DFT results

Q: What does optB86b-vdW on r2SCAN geometries give for a Sb-for-Ta substitution in TaC (Fm-3m, cubic) (remark: not checked against measurements)?
A: The defect formation energy of dissolved Sb, chemical potentials fixed by bulk Sb and bulk Ta is 6.29 eV.

Q: What does PBEsol on r2SCAN geometries give for an In-for-Ru substitution in RuSi (Pm-3m, cubic) (rich limits from the elemental reference phases or the onset of spontaneous vacancy formation, neglecting secondary compound phases) (remark: not checked against measurements; may not be converged with the cell's size)?
A: The defect formation energy of dissolved In, Ru-rich chemical potentials, bulk In reference is 4.72 eV and the defect formation energy of dissolved In, Si-rich chemical potentials, bulk In reference is 3.80 eV.

Q: What does r2SCAN give for a Be-for-Si substitution in NbSi2 (P6222, hexagonal) (remark: not checked against measurements)?
A: The defect formation energy of dissolved Be, chemical potentials fixed by bulk Be and bulk Si is 0.77 eV.

Task: estimate the optB86b-vdW on r2SCAN geometries result for an Ir-for-Mo substitution in MoP (P-6m2, hexagonal) (remark: not checked against measurements).
Answer: defect formation energy of dissolved Ir, chemical potentials fixed by bulk Ir and bulk Mo 1.75 eV

Q: What does r2SCAN give for amorphous La2O3 with one added Au atom (charge q = +1, E_F − E_VBM = E_g/2, mean of the per-cell minimum-energy sites) (remark: not checked against measurements; a learned potential made the glass; the glass settled further in some cells)?
A: The formation energy in the Au-rich limit (bulk Au reference) is 1.04 eV and the solution energy relative to a free gold atom is -2.39 eV.

Task: estimate the rev-vdW-DF2 on r2SCAN+rVV10 geometries result for one Kr atom in amorphous LaAlO3 (at one cell's lowest site, centred 1.92 Å from the nearest atom of the undisturbed glass, closest contact Kr to O 2.87 Å) (remark: not checked against measurements; a learned potential made the glass; bonds of the glass change).
Answer: energy of solution from the gas phase (negative if energetically favourable) 1.18 eV

Q: What does r2SCAN give for borosilicate glass with 4 B per 15 Si and one extra W atom (charge q = +3, E_F − E_VBM = E_g/2, mean of the per-cell minimum-energy sites) (remark: not checked against measurements; the glass is a bond-switching model)?
A: The formation energy in the W-rich limit (bulk W reference) is 10.28 eV and the solution energy relative to a free tungsten atom is 2.35 eV.

Q: What does r2SCAN give for an extra Ga atom in amorphous SiO2 with one OH group to six Si (charge 0, mean over cells' lowest sites) (remark: not checked against measurements; the glass is a bond-switching model)?
A: The formation energy in the Ga-rich limit (bulk Ga reference) is 1.71 eV and the solution energy relative to a free gallium atom is -1.12 eV.

Task: estimate the RPBE on r2SCAN geometries result for a Cr-for-Ta substitution in TaN (P-62m, hexagonal) (most favorable crystallographically distinct site, rich conditions limited only by the pure elements or spontaneous vacancies, no other intermetallics or compounds included) (remark: not checked against measurements; may not be converged with the cell's size).
Answer: defect formation energy of dissolved Cr, Ta-rich chemical potentials, bulk Cr reference 1.58 eV and defect formation energy of dissolved Cr, N-rich chemical potentials, bulk Cr reference -0.38 eV

Task: estimate the r2SCAN result for a Fe-for-B substitution in TiB2 (P6/mmm, hexagonal) (remark: not checked against measurements; may not be converged with the cell's size).
Answer: defect formation energy of dissolved Fe, chemical potentials fixed by bulk Fe and bulk B 5.29 eV

Q: What does RPBE on r2SCAN geometries give for a Be-for-Ti substitution in Ti3SiC2 (P63/mmc, hexagonal) (most stable of the symmetry-inequivalent sites) (remark: not checked against measurements)?
A: The defect formation energy of dissolved Be, chemical potentials fixed by bulk Be and bulk Ti is 2.78 eV.

Task: estimate the PBE0-D3(BJ) on r2SCAN+rVV10 geometries result for one NH3 molecule in GeS2 (amorphous) (lowest-energy site in one cell, centered 2.81 Å from the nearest atom of the pristine glass, shortest contact N–Ge 2.00 Å) (remark: not checked against measurements; a learned potential made the glass; bonds of the glass change).
Answer: energy of solution from the gas phase (negative if energetically favourable) -1.31 eV

Q: What does r2SCAN give for Be on Si's site in Ti5Si3 (P63/mcm) (remark: not checked against measurements)?
A: The defect formation energy of dissolved Be, chemical potentials fixed by bulk Be and bulk Si is 1.98 eV.

Task: estimate the optB86b-vdW on r2SCAN geometries result for a Ga-for-Ti substitution in TiSi (Pnma, orthorhombic) (remark: not checked against measurements).
Answer: defect formation energy of dissolved Ga, chemical potentials fixed by bulk Ga and bulk Ti 3.59 eV

Task: estimate the PBEsol on r2SCAN geometries result for an Ir-for-Ru substitution in Ru2Al3 (I4/mmm, tetragonal) (rich limits from the elemental reference phases or the onset of spontaneous vacancy formation, neglecting secondary compound phases) (remark: not checked against measurements).
Answer: defect formation energy of dissolved Ir, Ru-rich chemical potentials, bulk Ir reference -0.70 eV and defect formation energy of dissolved Ir, Al-rich chemical potentials, bulk Ir reference -2.38 eV

Task: estimate the RPBE on r2SCAN geometries result for interstitial Sb in TaB2 (P6/mmm) (remark: not checked against measurements).
Answer: Sb defect formation energy (reference: elemental bulk Sb) 13.65 eV

Task: estimate the r2SCAN result for Ar trapped at a vacancy of Al in TiAl (P4/mmm) (Ar next to 4 Ti and 4 Al, including the vacancy's formation, Ar taken from Ar gas, removed Al referred to the pure element) (remark: not checked against measurements; run without spin, though r2SCAN would give the crystal moments).
Answer: dissolution energy neglecting zero-point vibrations 6.95 eV and heat of solution with zero-point correction 6.98 eV

Task: estimate the PBEsol on rescaled r2SCAN geometries result for the V_Si–C complex in TaSi2 (P6222, hexagonal) (5 Si and 5 Ta around C, counting Si vacancy formation relative to pure Si, C chemical potential set by diamond) (remark: not checked against measurements).
Answer: dissolution energy neglecting zero-point vibrations 3.52 eV

Q: What does PBE0-D3(BJ) on r2SCAN+rVV10 geometries give for one He atom in La2Si2O7 (amorphous) (lowest-energy site in one cell, centered 2.62 Å from the nearest atom of the pristine glass, shortest contact He–O 2.63 Å) (remark: not checked against measurements; a learned potential made the glass)?
A: The energy of solution from the gas phase (negative if energetically favourable) is 0.03 eV.

Q: What does PBEsol on r2SCAN geometries give for a Bi-for-Nb substitution in Nb2N (P-31m, trigonal) (remark: not checked against measurements)?
A: The defect formation energy of dissolved Bi, chemical potentials fixed by bulk Bi and bulk Nb is 4.69 eV.

Q: What does rev-vdW-DF2 on r2SCAN+rVV10 geometries give for one NH3 molecule in borosilicate glass with an atomic ratio B:Si = 4:15 (modeled as Si30B8O72) (lowest-energy site in one cell, centered 2.08 Å from the nearest atom of the pristine glass, shortest contact N–B 1.64 Å) (remark: not checked against measurements; the glass is a bond-switching model)?
A: The energy of solution from the gas phase (negative if energetically favourable) is -1.20 eV.

Q: What does optB86b-vdW on r2SCAN geometries give for a K-for-Ru substitution in RuAl (Pm-3m, cubic) (remark: not checked against measurements; may not be converged with the cell's size)?
A: The defect formation energy of dissolved K, chemical potentials fixed by bulk K and bulk Ru is 5.19 eV.

Task: estimate the r2SCAN result for Na on V's site in V2AlC (P63/mmc) (remark: not checked against measurements).
Answer: defect formation energy of dissolved Na, chemical potentials fixed by bulk Na and bulk V 4.09 eV

Task: estimate the r2SCAN result for a Sb-for-Nb substitution in NbC (Fm-3m, cubic) (remark: not checked against measurements).
Answer: defect formation energy of dissolved Sb, chemical potentials fixed by bulk Sb and bulk Nb 6.11 eV

Task: estimate the RPBE on r2SCAN geometries result for an In-for-Si substitution in CoSi2 (Fm-3m, cubic) (remark: not checked against measurements; may not be converged with the cell's size).
Answer: defect formation energy of dissolved In, chemical potentials fixed by bulk In and bulk Si 2.10 eV

Task: estimate the optB86b-vdW on r2SCAN geometries result for a Sb-for-Ta substitution in Ta4N5 (I4/m, tetragonal) (remark: not checked against measurements).
Answer: defect formation energy of dissolved Sb, chemical potentials fixed by bulk Sb and bulk Ta 6.70 eV

Q: What does r2SCAN give for amorphous Zn2SiO4 with one added Rh atom (charge q = -1, E_F − E_VBM = E_g/2, mean of the per-cell minimum-energy sites) (remark: not checked against measurements; a learned potential made the glass; the glass settled further in some cells)?
A: The formation energy in the Rh-rich limit (bulk Rh reference) is 3.51 eV and the solution energy relative to a free rhodium atom is -1.89 eV.

Task: estimate the PBEsol on r2SCAN geometries result for a Co-for-Mo substitution in MoSi2 (I4/mmm, tetragonal) (rich limits from the elemental reference phases or the onset of spontaneous vacancy formation, neglecting secondary compound phases) (remark: not checked against measurements; may not be converged with the cell's size).
Answer: defect formation energy of dissolved Co, Mo-rich chemical potentials, bulk Co reference 1.83 eV and defect formation energy of dissolved Co, Si-rich chemical potentials, bulk Co reference 0.03 eV

Task: estimate the optB86b-vdW on r2SCAN geometries result for a Si-for-Mo substitution in Mo3Al (Pm-3n, cubic) (rich limits from the elemental reference phases or the onset of spontaneous vacancy formation, neglecting secondary compound phases) (remark: not checked against measurements).
Answer: defect formation energy of dissolved Si, Mo-rich chemical potentials, bulk Si reference 1.05 eV and defect formation energy of dissolved Si, Al-rich chemical potentials, bulk Si reference 0.74 eV

Q: What does HSE06 on r2SCAN geometries give for an added Fe atom in organosilicate glass (SiCOH), methyl-to-silicon ratio 2:3 (charge q = +1, E_F − E_VBM = E_g/2, mean of the per-cell minimum-energy sites) (remark: not checked against measurements; the glass is a bond-switching model)?
A: The solution energy relative to a free iron atom is -1.31 eV.

Task: estimate the PBEsol on r2SCAN geometries result for a Na-for-Al substitution in OsAl (Pm-3m, cubic) (remark: not checked against measurements).
Answer: defect formation energy of dissolved Na, chemical potentials fixed by bulk Na and bulk Al 4.82 eV

Q: What does r2SCAN give for amorphous Na2Si2O5 with one added Ir atom (charge q = +2, E_F − E_VBM = E_g/2, mean of the per-cell minimum-energy sites) (remark: not checked against measurements; a learned potential made the glass)?
A: The formation energy in the Ir-rich limit (bulk Ir reference) is 3.47 eV and the solution energy relative to a free iridium atom is -3.63 eV.